Computed values

We ran r2SCAN on r2SCAN+rVV10 geometries on a C atom (in a molecule with no bond to the surface; bonded to 3 C and Ru; one of 2 alike) of intact adsorbed Ru(EtCp)2 on hydroxylated (-111) surface of monoclinic HfO2 with 2.3 terminal and 2.3 bridging OH groups per nm² (coverage 0.76 per nm²) and found that its ground-state Bader charge of C is -0.07 e, its C Bader charge (core-hole state, incl. hole charge) is -1.17 e and its gain in QTAIM electron population of the adsorbate due to the core hole (exaggerates the charge transfer) is 0.08.
When the gas-phase dissociation As(NMe2)⁺ → As + NMe2⁺ (rearranged) is calculated with ωB97M-V//ωB97X-D3(BJ) (remark: not checked against measurements), the fragmentation energy at 0 K is 1.13 eV.
When an H atom (neighbours Ga at 1.62 Å (which has 3 O), In at 2.08 Å (5 O); nearest O at 2.61 and 2.65 Å) at an O vacancy with one H 3.4 Å away (charge -1; as H on metal; the missing O was bonded to 2 In, 1 Ga and 1 Zn; the metals nearest to the vacant site are In at 1.5 Å, In at 1.8 Å, In at 2.6 Å, In at 2.8 Å and Ga at 3.4 Å) in amorphous In-Ga-Zn-O (In:Ga:Zn = 2:3:1) is calculated with HSE06 on r2SCAN geometries (remark: such values missed their lab check, which had only other elements; a learned potential made the glass; metals trap two of the electrons, and in HSE06 such forms are almost never as stable as charge +1), the C_Q(²H) is 0.080 MHz and the η_Q is 0.10.
We ran DD-PBE0 on HSE06 geometries on Ge on Al's site next to Zr on Al's site in wurtzite AlN (space group P63mc) (charge -1, spin 1/2, about Cs symmetry, nucleus: N with 3 Al at 1.86 to 1.90 Å and 1 Ge at 2.00 Å, 2.95 Å from the atom with the most spin) and found that its isotropic part of the nitrogen-14 hyperfine tensor is 1.39 MHz, its ¹⁴N anisotropic hyperfine constant b (A∥ = a + 2b) is 0.93 MHz, its ¹⁴N quadrupole coupling constant e²qQ/h is 0.90 MHz and its spin-up minus spin-down electron count in the atom's Voronoi cell is 0.028 electrons.
When (111) cleavage through a layer of interstitial C in cobalt disilicide (CoSi2) (space group Fm-3m) (fluorite-type structure, 2.05 C per nm² or 1 per 4 primitive cells of the plane, neutral cell, cut between atomic planes 1.53 Å apart, with Si outermost on both sides, with C on the relaxed surface after cleaving) is calculated with r2SCAN, the E_vac − E_F (of the face with C) is 4.8 eV.
We ran harmonic transition-state theory on optB88-vdW//rev-vdW-DF2 on SiHCl3(ad) → SiCl3(ad) + H(ad) on RuSi(110) (CsCl prototype, Ru/Si-terminated) with CO precoverage 6.2 nm⁻² (0.97 nm² cell) (remark: the same calculation in rev-vdW-DF2 missed its lab check on clean surfaces' barriers; DFT didn't follow the whole path; may be too fast, as any rise to the separated fragments isn't counted) and found that its log10 of the forward rate coefficient in s⁻¹ at 200 °C is 8.0, its log10 of the forward rate coefficient in s⁻¹ at 300 °C is 8.6, its log10 of the forward rate coefficient in s⁻¹ at 400 °C is 9.1 and its log10 of the reactive sticking coefficient at 300 °C, neglecting site blocking by the layer is -2.1.
When Ga-doped MgZnO2 (Pmc2₁), 6.25% Ga_Zn, 1.3×10²¹ cm⁻³ (ordered alloy, periodic array of neutral dopants, at the undoped r2SCAN lattice, no spin-orbit coupling) is calculated with HSE06 on r2SCAN geometries (remark: not checked against measurements), the rigid-band E_F − E_CBM of the pure host at equal electron concentration is 1.103 eV and the D(E_F) for rigid bands of the pure host at matched electron density is 2.2e+21 per eV per cm³.
We ran r2SCAN on Mo substituting for Al (Mo_Al) in luzonite Ga0.75Al0.25As (an ordered alloy) (remark: the spin is unsure) and found that its no. of unpaired e⁻ (charge +1) is 2, its no. of unpaired e⁻ (charge -1) is 0.0 and its Mo site-projected magnetic moment inside the PAW augmentation sphere, defect charge +1 is 1.71 Bohr magnetons.
We ran G0W0@ωB97X-D3(BJ)//ωB97X-D3(BJ) on gaseous CoCl2(OMe2) (name: dichloro(dimethyl ether)cobalt) (remark: not checked against measurements) and found that its binding energy of the occupied level numbered 31 from the HOMO, degenerate sets counted once is 24.0 eV, its binding energy of the occupied level numbered 32 from the HOMO, degenerate sets counted once is 24.2 eV, its binding energy of the occupied level numbered 33 from the HOMO, degenerate sets counted once is 24.4 eV and its binding energy of the occupied level numbered 34 from the HOMO, degenerate sets counted once is 33.7 eV.
When an O atom (bonded to 1 In and 2 Ga; 3.71 Å from the defect) at interstitial H (charge +1; as a hydroxyl; nearest metals Zn at 2.4 Å, Zn at 2.4 Å, In at 2.6 Å, Ga at 2.7 Å and In at 2.9 Å) in amorphous In-Ga-Zn oxide (In:Ga:Zn = 5:1:6) is calculated with LAK on r2SCAN geometries (remark: such values missed their lab check; a learned potential made the glass), the electric quadrupole coupling constant C_Q of the O-17 nucleus is 4.07 MHz.
We ran PBE0-D3(BJ)//ωB97X-D3(BJ) on the homogeneous gas reaction in which Zr(CH3)Cl3 and Al(CH3)3 swap ligands to yield Zr(CH3)2Cl2 and Al(CH3)2Cl (remark: not checked against measurements) and found that its ΔH of reaction at 298 K is 26.0 kJ/mol.
When an In atom (bonded to 6 O at 2.08 to 2.26 Å) in amorphous InZnO_x (In/Zn = 1/1) (defect-free, quenched sample 5) is calculated with LAK on r2SCAN geometries (remark: such values missed their lab check, which had only other elements; a learned potential made the glass), the C_Q (e²qQ/h) of ¹¹⁵In is -186 MHz.
When wurtzite-type AlN containing 2.08 at.% substitutional phosphorus on an anion basis (stress-free, Al48PN47 cell, lowest unconstrained path found for polarization reversal in 48 formula units) is calculated with HSE06 on r2SCAN+rVV10 geometries (remark: not checked against measurements), the polarization switching barrier is 86.8 meV per formula unit.
When gaseous BCl3(OH2) (name: aquatrichloroboron) is calculated with G0W0@ωB97X-D3(BJ)//ωB97X-D3(BJ), the binding energy of the occupied level numbered 1 from the HOMO, degenerate sets counted once is 11.0 eV, the binding energy of the occupied level numbered 2 from the HOMO, degenerate sets counted once is 11.5 eV, the binding energy of the occupied level numbered 3 from the HOMO, degenerate sets counted once is 12.1 eV, the binding energy of the occupied level numbered 4 from the HOMO, degenerate sets counted once is 12.4 eV, the binding energy of the occupied level numbered 5 from the HOMO, degenerate sets counted once is 14.2 eV and the binding energy of the occupied level numbered 6 from the HOMO, degenerate sets counted once is 14.5 eV.
We ran r2SCAN on substitutional B at the Si site near the interface between SiO2 and the polar faces of 4H-SiC (1.5 Å into the amorphous SiO2 from interface 2, the C face, (000-1), of 4H-SiC against SiO2, at a site bonded to 1 C + 3 O) (remark: one site in one model; the same calculation in HSE06 missed its lab check) and found that its position of the 0/-1 charge transition level relative to the valence-band maximum of 4H-SiC is 0.81 eV.
We ran HSE06 on the N–Ti complex (N_i–Ti_Si) in 4H-silicon carbide (4H polytype, charge 0, spin 1/2, on the quasi-cubic site of Si, about Cs symmetry, nucleus: C with 4 Si at 1.85 to 1.90 Å, 2.56 Å from the atom with the most spin, mean of 2 alike) and found that its isotropic ¹³C hyperfine coupling constant is 19.7 MHz, its ¹³C anisotropic hyperfine parameter b (A∥ = a + 2b) is 3.74 MHz, its spin-up minus spin-down electron count in the atom's Voronoi cell is 0.033 electrons, its net s-electron spin within the atom's projector augmented-wave sphere is 0.003 electrons and its N_p↑ − N_p↓ in the atom's PAW sphere is 0.018 electrons.
We ran harmonic transition-state theory on optB88-vdW//rev-vdW-DF2 on the surface reaction SiH3OCH3* → SiH2OCH3* + H* over ZrSi2(021), Si-terminated, axes c < a < b (remark: the same calculation in rev-vdW-DF2 missed its lab check on barriers) and found that its log10 of the forward rate coefficient in s⁻¹ at 200 °C is 11.6, its log10 of the forward rate coefficient in s⁻¹ at 300 °C is 12.0, its log10 of the forward rate coefficient in s⁻¹ at 400 °C is 12.3, its log₁₀(k_−1/s⁻¹), reverse step, per site with θ = 1 for each reacting adsorbate, T = 300 °C is 0.9 and its log10 of the reactive sticking coefficient at 300 °C is -0.2.
When the surface reaction HCOOH(ads) → CHOH(ads) + O(ads) on Cp-covered Rh(111) (1.9 Cp nm⁻²) (1.57 nm² cell) is calculated with optB88-vdW//rev-vdW-DF2 (remark: the same calculation in rev-vdW-DF2 missed its lab check on clean surfaces' barriers; an adsorbed state may be short-lived), the forward activation barrier from the adsorbed reactant is 0.90 eV.
When the reaction Si-O + H2S → Si-SH + H-O of one molecule with one Si-O bond in amorphous SiOCN with 11 at.% H (Si40O40N18C10H14 model) (at one 1.62 Å bond picked as typical, with the attacked Si bonded to 3 O and 1 N, and the leaving O to 2 Si at an angle of 120° to the bond) is calculated with r2SCAN+rVV10 (remark: barely checked against measurements; the glass is a bond-switching model; probably about 0.2 eV too low, to judge by coupled cluster on molecules; the attacked bond doesn't fully break), the reaction barrier measured from the free molecule and the empty glass is 2.69 eV and the barrier to reaction from the molecule's energetically most favourable state beside the bond is 3.12 eV.
We ran r2SCAN on a Ga atom (bonded to 4 O; 3.63 Å from the defect) at an O vacancy (charge 0; the missing O was bonded to 1 In and 2 Ga; nearest metals Ga at 1.3 Å, Ga at 1.8 Å, In at 2.4 Å, Ga at 3.3 Å and Ga at 3.6 Å) in amorphous InGaO_x (In/Ga = 1/5) (remark: such values missed their lab check; a learned potential made the glass) and found that its ⁷¹Ga quadrupolar coupling constant C_Q is 11.0 MHz and its η_Q is 0.31.
When Ag substituting for B (Ag_B) in cubic boron arsenide (space group F-43m) is calculated with HSE06, the emission FWHM at 300 K for electron capture in charge state 0 is 0.24 eV.
We ran r2SCAN on a pair of substitutional ruthenium (replacing copper) and interstitial carbon atoms in copper dialuminide (CuAl2) (space group I4/mcm) (θ phase structure, 96-site supercell) and found that its Ru–C distance in the lowest-energy configuration found is 2.39 Å.
When aqueous-phase Si–O bond scission by H3PO4 + H3O⁺ in the SiO2 model cluster Si(OSiH3)(OH)2-OSiH3 (3 further explicit waters, etchant at 1 mol/L, its parts already together, associative path) is calculated with PBE0-D3(BJ)/SMD//B3LYP-D4 (remark: this method missed its lab check), the Gibbs energy change ΔG for forming the prereaction complex from the separated reactants at 25 °C is 21.3 kJ/mol, the relative Gibbs energy of TS1 (Si-O formation, 25 °C, separated reactants taken as zero) is 71.8 kJ/mol, the ΔG of the first intermediate (adduct) vs. separated reactants at 25 °C is 59.5 kJ/mol, the relative free energy of the second transition structure (H transfer) at 25 °C, with the sum of the isolated reactants set to zero is 67.0 kJ/mol, the G(INT2, adduct) − G(separated reactants) at 25 °C is 69.5 kJ/mol and the Gibbs free energy change from the separated reactants to the product complex at 25 °C is 36.7 kJ/mol.
We ran r2SCAN on an O atom (bonded to 2 In and 2 Zn; 3.72 Å from the defect) at an O vacancy (charge +2; the missing O was bonded to 2 In and 2 Zn; nearest metals Zn at 1.8 Å, Zn at 2.0 Å, In at 2.4 Å, In at 2.4 Å and Ga at 3.1 Å) in amorphous In-Ga-Zn oxide (In:Ga:Zn = 5:1:3) (remark: not checked against measurements; a learned potential made the glass; includes a lasting rearrangement of the glass; without the cell's charged background, about 0.2 eV higher per unit of positive charge; with the core hole its sign may differ) and found that its ΔE_B(O 1s, initial state) with respect to the pristine-film O average is 0.05 eV and its initial-state contribution to the O 1s binding energy shift, referenced to the same atom with no defect present is -0.17 eV.